Relaxed structures from a DFT study of these cases:
- N on O's site with added H near the interface of amorphous Al2O3 on amorphous InGaZnO4
- N on O's site near the interface of amorphous Al2O3 on amorphous InGaZnO4

They can include metastable forms and reference structures, such as a clean host or a free molecule. Learned potentials proposed many of the starting structures, and made any amorphous part.

A periodic cell (Al52Ga20In20NO157Zn20, charge +5), relaxed in r2SCAN:
270
Lattice="11 0 0 0 11 0 0 0 25.6374" pbc="T T T"
Ga 8.278 3.658 0.226
O 0.265 9.848 0.242
O 7.503 9.431 0.327
In 2.519 3.841 0.477
Zn 6.835 0.221 0.647
Zn 3.486 0.542 0.671
O 5.665 7.134 0.731
Ga 5.732 5.219 0.99
O 8.92 5.26 0.988
In 10.906 6.076 1.024
In 9.393 9.06 1.016
O 5.794 3.168 1.145
In 3.534 7.439 1.118
O 1.385 7.642 1.174
O 3.842 5.231 1.491
O 9.007 2.571 1.558
Zn 10.922 2.81 1.561
O 0.371 0.894 1.704
O 3.018 2.162 1.731
O 3.343 9.886 1.726
Zn 1.469 9.577 1.801
O 0.73 4.438 2.205
O 9.742 7.47 2.418
O 5.924 0.334 2.484
Ga 5.869 2.187 2.623
O 8.869 10.395 2.697
O 6.369 5.402 2.82
Zn 8.454 5.812 2.774
Ga 10.447 0.22 3.121
O 4.182 7.62 3.137
Zn 8.961 2.806 3.445
Zn 4.355 4.794 3.357
Ga 2.846 2.081 3.53
O 0.508 9.643 3.54
In 4.307 9.899 3.549
O 7.187 2.315 3.924
O 4.609 2.847 3.905
Ga 10.727 7.907 3.91
O 1.04 6.583 4.018
In 6.095 7.209 3.953
O 9.573 4.558 4.106
Ga 0.55 4.762 4.052
In 7.427 10.961 4.171
O 10.142 1.472 4.402
O 1.685 3.18 4.437
O 2.973 0.496 4.505
Zn 2.848 7.059 4.54
O 6.068 9.284 4.53
O 8.081 6.873 4.634
O 3.66 5.332 5.072
Zn 1.651 9.993 5.072
O 3.194 8.846 5.259
Ga 5.828 2.573 5.421
O 6.188 0.816 5.689
Zn 0.154 2.475 5.702
In 8.361 5.074 5.743
O 10.419 8.099 5.69
O 5.761 6.931 6.029
O 8.509 10.316 5.997
O 0.502 4.718 6.064
O 6.602 4.087 6.152
In 2.533 4.083 6.366
In 8.458 8.179 6.418
Zn 3.018 0.872 6.562
In 4.87 8.663 6.586
O 4.243 2.642 6.701
Zn 5.104 5.298 6.674
Zn 0.097 6.508 6.667
O 0.989 10.568 6.774
O 1.598 2.308 7.128
O 9.726 2.333 7.181
In 10.015 0.136 7.293
O 9.117 6.205 7.34
O 4.407 10.573 7.33
In 6.772 10.9 7.415
O 1.588 7.442 7.451
O 6.903 8.835 7.727
O 3.586 5.22 7.931
Ga 1.054 9.101 7.944
Ga 4.498 2.257 8.493
O 10.284 9.065 8.504
O 6.205 1.601 8.602
In 8.146 2.484 8.649
O 8.457 0.266 8.691
In 0.288 2.971 8.703
Zn 2.959 7.107 8.673
O 6.661 4.17 8.781
O 4.484 8.279 8.758
Ga 3.964 10.117 9.139
O 3.493 0.962 9.344
N 6.963 5.257 9.307
Zn 9.213 5.704 9.274
O 2.14 9.621 9.34
O 10.977 0.99 9.386
O 5.991 6.027 9.457
O 9.506 3.784 9.61
O 1.567 4.235 9.703
Ga 3.344 4.772 9.759
In 6.392 8.287 9.767
Zn 1.695 0.396 9.983
O 4.375 3.301 10.029
Ga 10.026 8.178 10.106
O 8.273 7.49 10.179
O 10.738 6.515 10.339
O 5.535 10.218 10.346
In 9.454 0.291 10.645
Zn 6.146 1.07 10.56
O 3.082 6.457 10.554
O 7.917 1.759 10.758
O 10.014 9.482 11.418
Ga 3.437 2.515 11.515
In 1.02 5.258 11.524
O 2.026 1.371 11.597
In 9.047 3.124 11.795
Ga 3.982 7.495 11.833
Zn 7.979 6.617 11.923
O 5.851 7.733 11.934
O 3.329 9.275 11.912
O 2.994 4.18 12.148
O 4.946 1.493 12.168
O 10.914 3.639 12.258
Zn 4.819 10.434 12.342
O 8.037 4.827 12.363
O 10.005 1.085 12.612
Ga 0.842 1.303 12.987
O 8.262 8.02 13.209
Ga 9.826 9.054 13.235
Ga 2.116 9.208 13.292
O 3.434 6.947 13.447
O 0.527 8.236 13.398
Ga 5.816 2.272 13.648
O 7.668 2.359 13.647
Zn 3.965 4.984 13.599
O 0.629 5.604 13.578
Ga 6.51 8.358 13.701
O 5.741 4.091 13.811
O 6.048 10.17 13.855
O 1.444 10.809 13.891
Al 7.665 4.255 14.012
Al 0.042 4.024 14.096
O 0.999 2.545 14.256
Al 0.581 6.958 14.656
O 9.534 10.054 14.708
In 9.169 1.154 14.78
O 9.363 3.843 14.752
O 3.052 9.163 14.928
O 7.423 5.708 14.999
O 5.198 1.513 15.224
O 5.651 7.626 15.2
Al 3.62 7.476 15.317
O 4.077 5.69 15.511
Al 6.028 10.947 15.51
O 10.141 7.261 15.598
Al 1.967 10.426 15.65
O 1.936 6.776 15.698
O 3.015 3.436 15.756
Al 5.799 5.719 15.839
Al 1.355 2.511 16.032
O 0.6 4.283 15.992
O 7.642 0.379 16.081
Al 2.383 5.066 16.128
Al 8.571 6.549 16.108
O 2.246 1.018 16.246
Al 9.825 9.011 16.206
O 10.483 1.898 16.332
O 8.138 8.314 16.344
O 0.524 9.614 16.327
Al 4.526 2.785 16.383
Al 9.764 3.578 16.634
O 5.768 4.069 16.669
O 5.451 9.782 16.692
Al 6.471 8.274 16.902
O 8.863 5.123 17.15
O 8.056 2.767 17.186
O 6.625 6.433 17.327
O 3.9 7.692 17.276
Al 7.254 4.259 17.608
O 2.724 10.169 17.599
Al 7.814 1.111 17.707
O 4.262 1.955 17.885
O 2.448 5.213 17.873
Al 4.182 9.323 17.851
O 1.475 2.577 17.998
Al 0.996 9.572 18.04
Al 2.6 1.066 18.104
Al 2.705 6.881 18.348
O 10.117 9.08 18.385
O 10.264 3.49 18.46
O 6.424 0.517 18.617
O 9.281 0.757 18.638
Al 10.836 1.772 18.645
O 1.335 7.949 18.57
Al 1.098 4.29 18.664
O 6.663 8.529 18.678
O 0.85 0.189 18.783
O 0.054 5.73 18.855
Al 7.145 6.805 19.116
Al 9.394 5.041 19.192
Al 10.652 7.421 19.238
O 7.417 4.732 19.296
O 8.888 6.845 19.269
Al 5.075 1.523 19.443
O 4.502 9.351 19.631
Al 9.429 10.261 19.579
O 3.306 0.891 19.838
Al 6.335 9.977 19.791
O 3.42 6.729 19.95
O 1.844 4.21 20.336
O 5.915 6.394 20.336
O 0.404 1.885 20.415
O 5.933 2.81 20.43
O 7.962 10.159 20.479
Al 0.94 0.164 20.681
Al 4.798 7.759 20.744
Al 6.112 4.626 20.77
O 2.055 9.743 20.831
O 5.532 0.362 20.866
O 9.717 4.701 20.911
Al 3.727 10.493 20.922
O 0.058 7.465 20.97
O 10.42 10.303 21.004
Al 2.906 5.456 21.059
Al 1.261 2.959 21.459
O 6.153 8.787 21.456
O 4.341 4.579 21.658
Al 1.638 8.14 21.742
Al 6.545 1.665 21.787
Al 0.002 5.765 21.784
O 3.574 8.179 22.03
O 1.763 6.251 22.143
Al 7.568 9.598 22.112
O 8.218 2.308 22.214
O 7.158 4.833 22.279
Al 8.842 4.145 22.36
O 0.946 0.441 22.502
O 2.648 2.424 22.501
O 0.371 3.928 22.597
O 3.837 10.899 22.744
Al 10.578 10.185 22.814
Al 4.092 3.352 22.912
O 6.98 0.085 23.015
O 9.032 9.037 22.964
O 5.552 2.361 23.121
O 9.751 5.89 23.088
Al 2.425 0.806 23.281
O 0.759 8.832 23.255
Al 6.564 5.733 23.684
O 5.008 6.419 23.719
Al 9.246 7.421 23.735
Al 4.116 7.884 23.654
Al 5.32 10.795 23.723
Al 8.627 1.611 23.813
O 9.959 0.459 24.173
O 9.289 3.461 24.181
O 7.559 7.131 24.23
Al 0.072 3.865 24.287
O 5.334 9.099 24.277
O 4.019 3.451 24.699
O 2.82 8.025 24.823
O 2.116 0.474 24.952
Al 5.673 2.593 24.991
Al 1.03 8.359 24.981
O 7.45 1.896 25.147
O 6.662 4.546 25.055
O 5.146 0.763 25.243
O 1.018 5.062 25.181
O 10.267 7.624 25.19
Al 6.51 8.17 25.224
O 0.581 2.519 25.322
Al 0.399 0.677 25.458

A periodic cell (Al52Ga20In20NO157Zn20, charge +4, net moment 1 μB), relaxed in r2SCAN:
270
Lattice="11 0 0 0 11 0 0 0 25.6374" pbc="T T T"
Ga 8.271 3.661 0.232
O 0.268 9.848 0.229
O 7.509 9.434 0.307
In 2.511 3.848 0.486
Zn 6.842 0.224 0.65
Zn 3.49 0.538 0.675
O 5.654 7.129 0.699
Ga 5.729 5.22 0.986
O 8.913 5.262 0.986
In 10.902 6.074 1.026
In 9.394 9.059 1.019
O 5.801 3.166 1.137
In 3.531 7.445 1.12
O 1.381 7.641 1.157
O 3.841 5.233 1.483
O 9.006 2.57 1.552
Zn 10.92 2.806 1.563
O 0.37 0.891 1.696
O 3.019 2.16 1.722
O 3.346 9.87 1.71
Zn 1.468 9.574 1.798
O 0.754 4.431 2.181
O 9.743 7.467 2.414
O 5.923 0.334 2.464
Ga 5.872 2.186 2.62
O 8.868 10.401 2.674
O 6.364 5.402 2.806
Zn 8.455 5.802 2.789
Ga 10.449 0.214 3.118
O 4.188 7.615 3.132
Zn 8.964 2.799 3.449
Zn 4.365 4.797 3.354
Ga 2.85 2.079 3.524
O 0.509 9.638 3.53
In 4.304 9.891 3.547
O 7.191 2.301 3.919
O 4.611 2.846 3.897
Ga 10.731 7.899 3.908
Ga 0.564 4.765 4.038
O 1.053 6.585 3.983
In 6.1 7.198 3.97
O 9.599 4.55 4.083
In 7.422 10.954 4.162
O 10.15 1.465 4.397
O 1.689 3.183 4.426
O 2.969 0.489 4.488
Zn 2.854 7.058 4.541
O 6.072 9.278 4.514
O 8.084 6.832 4.641
O 3.669 5.334 5.066
Zn 1.645 9.985 5.074
O 3.194 8.845 5.256
Ga 5.826 2.57 5.423
O 6.158 0.802 5.672
Zn 0.167 2.478 5.691
O 10.422 8.1 5.684
In 8.411 5.031 5.769
O 5.756 6.947 6.043
O 8.503 10.312 5.98
O 6.604 4.084 6.142
O 0.515 4.738 6.051
In 2.54 4.091 6.362
In 8.448 8.168 6.408
Zn 3.011 0.873 6.546
In 4.861 8.677 6.6
O 4.241 2.645 6.702
Zn 5.122 5.298 6.669
Zn 0.1 6.519 6.681
O 0.995 10.577 6.775
O 1.605 2.313 7.123
O 9.729 2.367 7.16
In 10.011 0.156 7.259
O 4.385 10.588 7.348
O 9.132 6.217 7.355
In 6.774 10.911 7.405
O 1.583 7.458 7.469
O 6.901 8.847 7.731
O 3.59 5.242 7.922
Ga 1.052 9.121 7.959
Ga 4.49 2.257 8.495
O 10.287 9.083 8.524
O 6.199 1.609 8.602
In 8.139 2.508 8.625
O 8.463 0.29 8.67
In 0.284 2.991 8.687
Zn 2.965 7.121 8.677
O 6.644 4.193 8.781
O 4.484 8.294 8.78
Ga 3.962 10.128 9.16
N 6.947 5.27 9.328
Zn 9.224 5.716 9.277
O 3.513 0.977 9.405
O 10.974 1.018 9.391
O 2.138 9.639 9.357
O 5.976 6.042 9.487
O 9.502 3.797 9.616
O 1.577 4.229 9.713
Ga 3.348 4.783 9.737
In 6.405 8.301 9.768
Zn 1.686 0.42 9.979
O 4.379 3.319 10.031
Ga 10.039 8.181 10.115
O 8.284 7.492 10.19
O 10.745 6.517 10.373
O 5.54 10.223 10.369
In 9.447 0.291 10.627
Zn 6.149 1.079 10.555
O 3.084 6.454 10.565
O 7.917 1.769 10.752
O 10.019 9.49 11.428
Ga 3.435 2.511 11.5
In 1.038 5.252 11.533
O 2.025 1.367 11.613
In 9.057 3.136 11.766
Ga 3.989 7.495 11.836
Zn 7.994 6.616 11.923
O 3.335 9.274 11.925
O 5.856 7.73 11.95
O 4.946 1.501 12.176
O 2.984 4.162 12.175
O 10.917 3.638 12.271
Zn 4.83 10.441 12.336
O 8.048 4.828 12.378
O 9.997 1.086 12.625
Ga 0.834 1.304 12.988
O 8.269 8.011 13.227
Ga 9.825 9.059 13.235
Ga 2.115 9.211 13.292
O 0.527 8.237 13.412
O 3.438 6.945 13.453
Ga 5.811 2.279 13.65
Zn 3.963 4.981 13.598
O 0.635 5.599 13.596
O 7.662 2.361 13.661
Ga 6.51 8.354 13.698
O 5.743 4.1 13.833
O 6.049 10.165 13.863
O 1.438 10.808 13.899
Al 7.674 4.245 14.017
Al 0.041 4.018 14.099
O 0.982 2.533 14.275
Al 0.583 6.957 14.664
O 9.533 10.052 14.715
In 9.174 1.157 14.773
O 9.367 3.833 14.769
O 3.048 9.159 14.936
O 7.432 5.697 15.011
O 5.198 1.511 15.23
O 5.654 7.616 15.203
Al 3.619 7.471 15.314
O 4.075 5.684 15.516
Al 6.032 10.945 15.509
O 10.145 7.257 15.612
Al 1.961 10.424 15.649
O 1.936 6.774 15.709
O 3.012 3.429 15.765
Al 5.799 5.705 15.83
Al 1.353 2.507 16.042
O 0.601 4.278 16.01
O 7.645 0.381 16.082
Al 2.383 5.062 16.131
Al 8.575 6.545 16.113
Al 9.824 9.008 16.203
O 2.243 1.012 16.254
O 0.522 9.611 16.334
O 10.482 1.89 16.359
Al 4.524 2.778 16.386
O 8.139 8.307 16.354
Al 9.765 3.575 16.641
O 5.763 4.062 16.677
O 5.453 9.779 16.691
Al 6.466 8.263 16.898
O 8.053 2.769 17.195
O 8.866 5.122 17.16
O 6.623 6.42 17.329
O 3.903 7.689 17.278
Al 7.25 4.263 17.609
O 2.724 10.165 17.609
Al 7.812 1.11 17.707
Al 4.184 9.32 17.849
O 4.26 1.948 17.889
O 2.449 5.21 17.878
O 1.478 2.574 18.005
Al 0.997 9.568 18.045
Al 2.598 1.061 18.108
Al 2.705 6.879 18.345
O 10.118 9.077 18.396
O 10.265 3.489 18.466
O 6.423 0.511 18.615
O 9.276 0.754 18.642
Al 10.832 1.768 18.634
O 1.335 7.944 18.57
Al 1.093 4.288 18.661
O 6.657 8.521 18.675
O 0.846 0.187 18.783
O 0.052 5.731 18.853
Al 7.141 6.8 19.116
Al 9.392 5.04 19.191
Al 10.649 7.42 19.238
O 7.415 4.729 19.299
O 8.884 6.844 19.273
Al 5.075 1.516 19.445
O 4.5 9.347 19.63
Al 9.428 10.26 19.583
O 3.302 0.887 19.843
Al 6.332 9.97 19.789
O 3.418 6.727 19.949
O 1.837 4.21 20.335
O 5.91 6.388 20.334
O 0.4 1.884 20.411
O 5.936 2.803 20.428
O 7.959 10.153 20.477
Al 0.936 0.165 20.68
Al 4.796 7.754 20.744
Al 6.11 4.619 20.769
O 2.047 9.741 20.823
O 5.529 0.356 20.863
O 9.716 4.699 20.909
Al 3.721 10.485 20.923
O 0.056 7.463 20.969
O 10.416 10.306 21.008
Al 2.904 5.452 21.055
O 6.153 8.779 21.449
Al 1.256 2.957 21.457
O 4.337 4.568 21.646
Al 1.634 8.141 21.741
Al 6.544 1.658 21.79
Al 0.001 5.763 21.783
O 3.57 8.189 22.023
O 1.763 6.251 22.139
Al 7.563 9.595 22.111
O 8.217 2.306 22.212
O 7.157 4.83 22.273
Al 8.841 4.147 22.359
O 0.949 0.441 22.498
O 2.644 2.426 22.497
O 0.368 3.929 22.594
O 3.834 10.9 22.74
Al 10.576 10.187 22.817
Al 4.088 3.353 22.913
O 6.968 0.081 23.005
O 9.029 9.037 22.96
O 5.548 2.363 23.116
O 9.744 5.892 23.079
Al 2.425 0.81 23.281
O 0.757 8.831 23.25
Al 4.114 7.878 23.646
Al 6.559 5.732 23.676
O 5 6.41 23.673
Al 9.242 7.421 23.734
Al 5.315 10.792 23.723
Al 8.637 1.626 23.816
O 9.96 0.462 24.165
O 9.286 3.465 24.176
O 7.552 7.133 24.216
Al 0.071 3.865 24.286
O 5.332 9.094 24.265
O 4.013 3.451 24.697
O 2.818 8.018 24.812
O 2.12 0.477 24.949
Al 5.67 2.592 24.989
O 6.657 4.547 25.044
Al 1.028 8.354 24.979
O 7.45 1.897 25.138
O 5.145 0.763 25.235
O 1.012 5.067 25.169
O 10.262 7.622 25.184
Al 6.512 8.176 25.218
O 0.576 2.517 25.315
Al 0.403 0.676 25.459

A periodic cell (Al52Ga20HIn20NO157Zn20, charge +6), relaxed in r2SCAN:
271
Lattice="11 0 0 0 11 0 0 0 25.6374" pbc="T T T"
Ga 8.28 3.653 0.227
O 0.262 9.851 0.242
O 7.502 9.433 0.326
In 2.521 3.845 0.467
Zn 6.839 0.224 0.636
Zn 3.488 0.545 0.663
O 5.664 7.135 0.732
Ga 5.732 5.221 0.984
O 8.921 5.254 0.989
In 10.903 6.079 1.021
In 9.392 9.06 1.011
O 5.798 3.171 1.141
In 3.531 7.437 1.111
O 1.383 7.643 1.177
O 3.841 5.233 1.486
O 9.012 2.565 1.56
Zn 10.926 2.815 1.56
O 0.379 0.898 1.712
O 3.023 2.167 1.722
O 3.338 9.89 1.718
Zn 1.466 9.579 1.799
O 0.731 4.444 2.206
O 9.735 7.469 2.42
O 5.917 0.334 2.476
Ga 5.863 2.189 2.615
O 8.868 10.398 2.691
O 6.365 5.4 2.818
Zn 8.449 5.807 2.769
Ga 10.445 0.222 3.119
O 4.174 7.624 3.133
Zn 4.351 4.793 3.345
Zn 8.965 2.793 3.446
Ga 2.84 2.084 3.515
O 0.504 9.643 3.54
In 4.304 9.899 3.533
O 7.186 2.312 3.919
O 4.604 2.85 3.901
In 6.084 7.2 3.948
Ga 10.718 7.915 3.908
Ga 0.546 4.769 4.046
O 1.027 6.59 4.042
O 9.578 4.545 4.108
In 7.409 10.96 4.142
O 10.141 1.451 4.428
O 1.687 3.186 4.434
O 2.967 0.5 4.496
Zn 2.843 7.062 4.524
O 6.058 9.279 4.528
O 8.07 6.853 4.631
O 3.666 5.339 5.068
Zn 1.644 10 5.068
O 3.182 8.85 5.256
Ga 5.829 2.578 5.405
O 6.147 0.809 5.661
Zn 0.167 2.495 5.689
In 8.371 5.055 5.744
O 10.395 8.11 5.691
O 5.762 6.949 6.036
O 8.484 10.316 5.966
O 6.599 4.087 6.148
O 0.503 4.721 6.072
In 2.536 4.088 6.353
In 8.421 8.168 6.377
Zn 3.041 0.891 6.517
Zn 0.094 6.521 6.647
In 4.853 8.684 6.565
O 4.244 2.647 6.705
Zn 5.103 5.308 6.657
O 0.968 10.572 6.766
O 1.608 2.311 7.134
In 10.001 0.168 7.202
O 9.723 2.373 7.165
O 9.112 6.198 7.343
O 4.388 10.594 7.347
In 6.768 10.913 7.378
O 1.549 7.46 7.487
O 6.896 8.852 7.701
O 3.574 5.231 7.924
Ga 1.035 9.13 7.962
Ga 4.503 2.26 8.491
O 8.47 0.287 8.637
O 6.211 1.602 8.591
In 8.149 2.483 8.64
O 10.282 9.115 8.559
In 0.28 2.992 8.685
Zn 2.953 7.106 8.66
O 4.472 8.28 8.741
O 6.66 4.175 8.757
Ga 3.961 10.115 9.149
N 6.958 5.249 9.306
Zn 9.245 5.68 9.26
O 2.139 9.655 9.344
O 3.559 0.977 9.443
O 10.982 1.018 9.377
O 5.981 6.02 9.461
O 9.487 3.761 9.645
O 1.561 4.221 9.736
Ga 3.335 4.772 9.742
In 6.388 8.278 9.701
Zn 1.702 0.435 9.962
O 4.401 3.328 10.022
O 8.266 7.482 10.147
Ga 10.031 8.162 10.109
O 5.552 10.171 10.349
O 10.727 6.504 10.366
Zn 6.133 1.026 10.521
In 9.472 0.233 10.572
O 3.09 6.452 10.56
O 7.908 1.697 10.76
O 9.968 9.452 11.44
Ga 3.45 2.496 11.478
In 1.055 5.286 11.543
O 2.002 1.401 11.591
In 9.051 2.988 11.831
Ga 4.011 7.471 11.842
Zn 7.879 6.727 11.885
O 3.364 9.254 11.911
O 5.897 7.678 11.966
O 3.003 4.154 12.149
O 4.957 1.463 12.151
H 6.835 4.593 12.157
O 10.724 3.873 12.314
O 7.785 4.802 12.296
Zn 4.85 10.408 12.34
O 10.033 1.087 12.583
Ga 0.87 1.262 13.008
O 8.285 7.962 13.272
Ga 9.846 9.016 13.254
Ga 2.152 9.18 13.295
O 0.552 8.216 13.393
O 3.444 6.958 13.461
Ga 5.815 2.225 13.626
Zn 3.907 4.956 13.63
O 0.815 5.593 13.636
O 7.693 2.358 13.666
O 5.758 4.057 13.695
Ga 6.529 8.352 13.75
O 6.072 10.164 13.867
O 1.462 10.78 13.895
Al 0.042 4.075 14.117
Al 7.656 4.195 14.139
O 0.973 2.572 14.213
Al 0.627 6.966 14.678
O 9.545 10.02 14.719
In 9.196 1.094 14.792
O 9.352 3.931 14.754
O 3.082 9.167 14.932
O 7.392 5.711 14.994
O 5.21 1.514 15.218
O 5.653 7.629 15.232
Al 3.634 7.483 15.338
O 4.082 5.683 15.501
Al 6.035 10.943 15.527
O 10.159 7.247 15.586
O 3.013 3.443 15.726
Al 1.992 10.416 15.664
O 1.956 6.803 15.754
Al 5.788 5.758 15.883
Al 1.345 2.514 16.006
O 0.595 4.285 15.997
O 7.652 0.374 16.084
Al 2.377 5.071 16.133
Al 8.587 6.539 16.087
O 2.242 1.026 16.226
Al 9.844 8.991 16.242
O 10.473 1.916 16.279
O 8.148 8.292 16.34
O 0.542 9.601 16.323
Al 4.521 2.791 16.374
Al 9.763 3.583 16.649
O 5.787 4.068 16.624
O 5.464 9.78 16.706
Al 6.491 8.279 16.934
O 8.856 5.127 17.144
O 8.052 2.773 17.169
O 3.919 7.689 17.287
O 6.617 6.431 17.355
Al 7.252 4.266 17.616
O 2.733 10.174 17.578
Al 7.819 1.119 17.712
O 4.261 1.967 17.875
O 2.464 5.203 17.876
Al 4.188 9.324 17.859
O 1.466 2.577 17.984
Al 1.007 9.572 18.042
Al 2.599 1.075 18.097
Al 2.711 6.878 18.351
O 10.115 9.078 18.359
O 10.257 3.481 18.46
O 6.426 0.525 18.61
O 9.295 0.758 18.627
O 1.341 7.949 18.569
Al 10.844 1.775 18.68
Al 1.108 4.288 18.669
O 6.693 8.535 18.694
O 0.86 0.191 18.778
O 0.057 5.723 18.834
Al 7.158 6.807 19.14
Al 9.399 5.039 19.206
Al 10.664 7.412 19.239
O 7.426 4.731 19.301
O 8.9 6.843 19.279
Al 5.077 1.528 19.441
O 4.511 9.351 19.63
Al 9.431 10.258 19.574
O 3.313 0.89 19.823
Al 6.34 9.981 19.803
O 3.425 6.728 19.951
O 1.847 4.211 20.337
O 5.92 6.394 20.344
O 0.416 1.882 20.423
O 5.936 2.813 20.424
O 7.969 10.179 20.482
Al 0.95 0.156 20.684
Al 6.11 4.625 20.782
Al 4.803 7.759 20.751
O 2.066 9.741 20.822
O 5.533 0.366 20.862
O 9.732 4.696 20.916
Al 3.734 10.496 20.921
O 0.073 7.455 20.966
O 10.432 10.29 20.991
Al 2.912 5.456 21.064
O 6.162 8.794 21.449
Al 1.269 2.961 21.468
O 4.345 4.577 21.657
Al 1.647 8.139 21.745
Al 6.55 1.667 21.786
Al 0.014 5.761 21.799
O 3.58 8.182 22.03
Al 7.574 9.604 22.115
O 8.222 2.31 22.21
O 1.773 6.251 22.151
O 7.162 4.835 22.28
Al 8.845 4.147 22.364
O 0.951 0.434 22.497
O 2.654 2.419 22.498
O 0.384 3.933 22.603
O 3.841 10.901 22.739
Al 10.581 10.182 22.811
Al 4.095 3.35 22.912
O 6.982 0.089 23.015
O 9.038 9.037 22.959
O 5.557 2.364 23.117
O 9.752 5.89 23.089
Al 2.427 0.802 23.281
O 0.763 8.831 23.251
Al 6.567 5.735 23.685
O 5.01 6.419 23.715
Al 9.246 7.422 23.735
Al 4.117 7.883 23.656
Al 5.322 10.796 23.722
Al 8.63 1.611 23.81
O 9.963 0.459 24.167
O 9.291 3.461 24.179
O 7.56 7.135 24.229
Al 0.072 3.865 24.291
O 5.335 9.1 24.275
O 4.023 3.453 24.696
O 2.818 8.024 24.821
O 2.115 0.472 24.95
Al 5.677 2.597 24.987
Al 1.029 8.361 24.98
O 7.455 1.898 25.146
O 6.665 4.546 25.052
O 5.149 0.767 25.239
O 1.017 5.064 25.181
O 10.268 7.625 25.189
Al 6.51 8.172 25.224
O 0.583 2.519 25.324
Al 0.4 0.678 25.458
